Simulation summary

At the SG4 level, LaPt3 (Pm-3m) (remark: doubtful) shows a mean magnitude of the group velocity on the Fermi surface of 4.260 10⁵ m/s.